* low-density a-InGaZnO4 model with ρ = 4.75 g·cm⁻³, H atom (of a hydroxyl; nearest O at 0.977 and 1.97 Å; its O has In at 2.08 Å (which has 4 O), In at 2.18 Å (6 O)) at interstitial H (charge -1; as a hydroxyl; nearest metals In at 2.6 Å, Zn at 2.7 Å, In at 2.7 Å, Ga at 3.0 Å and Ga at 3.1 Å): LAK on r2SCAN geometries (remark: such values missed their lab check, which had only other elements; a learned potential made the glass; metals trap two of the electrons, and in HSE06 such forms are almost never as stable as charge +1) ²H C_Q 0.257 MHz, η (EFG) 0.07